Simulation summary

formula & case & theory & remark & result \\
\hline
SiCl$_4$/monoclinic ZrO$_2$(001) adsorption system, bare surface & coverage 0.93 per nm², reacted: split into SiCl3 (on O and Zr) and Cl (on Zr), 1 Si-Cl bond opened & HSE06-D3//r2SCAN+rVV10 & not checked against measurements; the surface is metastable, as it has a lower form; other products may be lower & energy of reactive adsorption from the gas phase, negative for exothermic adsorption -3.85 eV \\
unsupported (011) nanosheet comprising 8 cationic layers of orthorhombic Pca21-HfO$_2$ & biaxially strained by -3%, positive and negative faces capped with OH⁻ and H⁺ respectively, 1 of each per 35 Å² cell, polar axis [001] & PBEsol on r2SCAN+rVV10 geometries & not checked against measurements & ΔE$_{bulk}$ of the parent crystal at the same strain vs. the strain-free m-phase (P21/c) 136.1 meV per cation \\
amorphous InGaZnO$_4$ with a low mass density of 5.24 g cm⁻³ & O atom (bonded to 2 In and 1 Zn; 3.46 Å from the defect) at an O vacancy (charge +2; the missing O was bonded to 2 Ga and 1 Zn; nearest metals Zn at 2.3 Å, Ga at 2.5 Å, Ga at 2.7 Å, In at 3.3 Å and Ga at 3.8 Å) & LAK on r2SCAN geometries & such values missed their lab check; a learned potential made the glass; includes a lasting rearrangement of the glass & ¹⁷O quadrupolar coupling constant C_Q 3.45 MHz \\
Ru (0001), bare & reaction Ta(NMe2)5 → C10H29N5Ta* + H* (by C-H scission; Ta(NMe2)5 = pentakis(dimethylamido)tantalum), lateral cell area: 1.01 nm² & optB88-vdW//r2SCAN+rVV10 & not checked against measurements & ΔE$_{rxn}$ (separated reactants → adsorbed products, surface annealed) -2.35 eV \\